First-principles data

| compound | symmetry | system | theory | volume [Å³ per atom] |
|---|---|---|---|---|
| Cr2BeB2 | P4/mbm | - | r2SCAN meta-GGA | 8.2 |
| Th2N2Se | P-3m1 | - | HSE06 hybrid DFT | 20.1 |
| Ag2HfTe3 | C2/m | - | r2SCAN+rVV10 | 27.5 |
| AlV2BO8 | P2_12_12_1 | no spin | r2SCAN meta-GGA | 16.3 |
| Mn7O12 | P-1 | - | r2SCAN meta-GGA | 10.6 |
| RbPaSe3 | Pm-3m | - | GGA-PBEsol | 32.4 |
| InF | P4/nmm | no spin | r2SCAN+U+rVV10 | 18.4 |
| Cs2FeSbSe5 | C2/m | - | r2SCAN+rVV10 | 35.2 |
| PbIr2Se3 | P2_1 | - | r2SCAN+rVV10 | 19.5 |
| SrIrF7 | C2/m | - | r2SCAN meta-GGA | 14.6 |
| EuCuSn2 | Cmcm | - | r2SCAN meta-GGA | 24.4 |
| ordered Mg0.25Zn0.75Te0.25S0.75 | Cm | - | r2SCAN+rVV10 | 22.2 |